{"formula": "Li3GaGe2", "sg": "Cmcm", "xc": "r2SCAN", "width of the hyperbolic energy window [eV]": 1.22, "CIELAB chroma": 2, "lightness L*": 82, "a* value": 0.00, "b* (yellowness/blueness)": -1, "lowest of the three principal plasma energies [eV]": 3.24}